According to r²SCAN+rVV10 with HSE06 band edges, a F-43m SiGe(110)/I-42d CaGeN2(110) heterostructure has a valence offset (film less substrate) of 1.16 eV and a conduction offset (film less substrate) of -1.84 eV.

According to r²SCAN+rVV10, P-3m1 ZrS2(0001) deposited on P4_2/nmc HfO2(101) has a work of separation of 0.457 J/m², a shortest distance across of 3.10 Å and an interface dipole of -0.590 eV.

At the r²SCAN+rVV10 with HSE06 band edges level, Fm-3m Rb2PtCl6(110) on Fd-3m Lu2Ti2O7(110) shows a valence offset (film less substrate) of -0.606 eV and a conduction offset (film less substrate) of -1.86 eV.

At the r²SCAN+rVV10 level, Fm-3m TaC(100) deposited on F-43m ZnS(110) (remark: this method failed a lab check: work of separation) shows a work of separation of 0.719 J/m².

According to HSE06 with spin–orbit coupling, the In0.375Al0.625P0.9375Sb0.0625/ZnSe1−xTex (x = 0.3125) heterojunction, coherently strained to (110)-oriented In0.3125Ga0.6875As (remark: this method failed a lab check: barrier for electrons) has an electron barrier from the first layer into the second of -0.0624 eV.

According to r²SCAN+rVV10, Fm-3m NbC(100) deposited on Fm-3m YP(100) has a work of separation of 1.08 J/m², a shortest distance across of 2.63 Å and a contact potential of -0.351 eV.

According to r²SCAN+rVV10, Fm-3m Au(111) on F-43m GaSb(111)B, fit 2 (remark: this method failed a lab check: work of separation) has a work of separation of 1.40 J/m².

At the r²SCAN+rVV10 level, P4_2/mnm IrO2(100) deposited on P4_2/mnm RuO2(100), fit 4 shows a work of separation of 4.79 J/m², a shortest distance across of 1.93 Å and a contact potential of 0.330 eV.

According to r²SCAN+rVV10 with HSE06 band edges, a Fm-3m NaCl(100)/Pnnm In4Se3(100) heterostructure has a valence offset (film less substrate) of -3.55 eV and a conduction offset (film less substrate) of 2.51 eV.

According to r²SCAN+rVV10, Fm-3m Cu(111) on P21/c NdPO4(010), fit 2 has a shortest distance across of 2.09 Å and an interface dipole of 0.650 eV.

At the r²SCAN+rVV10 level, Fm-3m NdTe(100) on P63mc AlN(10-10) (remark: this method failed a lab check: work of separation) shows a work of separation of 1.22 J/m².

At the r²SCAN+rVV10 with HSE06 band edges level, a film of P6_3/mmc Mg(0001) on Fm-3m K2Te(111) (remark: this method failed a lab check: a barrier's change between two metals on one substrate) shows an electron barrier of 1.43 eV and a hole barrier of 1.35 eV.

At the r²SCAN+rVV10 level, R-3c Fe2O3(0001) deposited on R-3c Ga2O3(0001) shows a work of separation of 2.90 J/m², a shortest distance across of 2.10 Å and an interface dipole of -1.21 eV.

According to r²SCAN+rVV10, I4/mmm Ba2ZrO4(001) deposited on P2_13 ZrOS(100) has a work of separation of 1.94 J/m², a shortest distance across of 2.02 Å and an interface dipole of -2.49 eV.

At the r²SCAN+rVV10 with HSE06 band edges level, the PtS2/PtTe2 vdW heterojunction shows an electron barrier from the lower sheet into the upper of -0.190 eV.

At the r²SCAN+rVV10 level, P4_2/mnm CrO2(100) deposited on I4/mmm WSi2(001), fit 3 shows a work of separation of 3.36 J/m², a shortest distance across of 1.61 Å and a contact potential of 1.87 eV.

At the r²SCAN+rVV10 level, I4_1/amd YSi2(001) deposited on Fm-3m NaCl(100) shows a shortest distance across of 3.03 Å and an interface dipole of 0.619 eV.

At the r²SCAN level, ordered Na2Sr2Zr0.5Ti0.5O5 (P4) shows a shear modulus of 45 GPa and a Young's modulus of 111 GPa.

At the r²SCAN level, IrSn on amorphous ZrO2 (remark: a learned potential made the glass) shows a work function of the parted electrode of 4.41 eV and a unrelaxed work of separation of 0.418 J/m².

According to r²SCAN, the (221) surface of ZrNi2RuBe2 (Cmmm) (no spin) has a work function of 4.34 eV.

At the HSE06 with r²SCAN's spin-orbit shift level, the MoxW1−xSe2 (x = 0.25)/MoSSe vdW heterojunction shows a theoretical lower sheet's gap of 1.94 eV and a theoretical upper sheet's gap of 1.74 eV.

According to r²SCAN+rVV10, Fd-3m LiZn(100) deposited on P4_2/mnm ZnF2(100) has a shortest distance across of 1.83 Å and an interface dipole of -1.27 eV.

At the r²SCAN+rVV10 level, Pm-3m TiRe(100) deposited on P4/nmm Ba2OTe(001) shows a shortest distance across of 2.93 Å and an interface dipole of 2.34 eV.

At the HSE06 with spin–orbit coupling level, ZnO/Cd0.125Zn0.875O on ZnO(10−10) (remark: this method failed a lab check: barrier for holes) shows a hole barrier from the first layer into the second of -0.0482 eV.

According to HSE06 with r²SCAN's spin-orbit shift, PtS2 on Mo0.75W0.25S2 has a theoretical lower sheet's gap of 2.06 eV and a theoretical upper sheet's gap of 2.62 eV.

At the r²SCAN+rVV10 with HSE06 band edges level, Fm-3m Au(100) on 4H SiC(10-10) (remark: this method failed a lab check: a barrier's change between two metals on one substrate) shows an electron barrier of 1.86 eV and a hole barrier of 1.28 eV.

According to r²SCAN, the Be/GaP(001) contact has an interface energy of 1.60 J/m².

At the r²SCAN+rVV10 level, Fm-3m LaS(100) deposited on Fm-3m Co(110), fit 2 shows a work of separation of 2.04 J/m², a shortest distance across of 2.43 Å and a contact potential of -2.56 eV.

According to r²SCAN, HgGe2O5 (C2/c) has a volume of 11.7 Å³/atom.

According to r²SCAN+rVV10, P6_3/mmc Ti(0001) deposited on Fd-3m C(111) has a shortest distance across of 2.07 Å.

According to r²SCAN+rVV10 with HSE06 band edges, a Fm-3m RbF(100)/Fm-3m MgO(100) heterostructure has a valence offset (film less substrate) of -2.02 eV and a conduction offset (film less substrate) of -0.975 eV.

At the r²SCAN+rVV10 with HSE06 band edges level, an Amm2 BaTiO3(100)/Fd-3m CoAl2O4(100) heterostructure shows a valence offset (film less substrate) of 0.438 eV and a conduction offset (film less substrate) of -1.14 eV.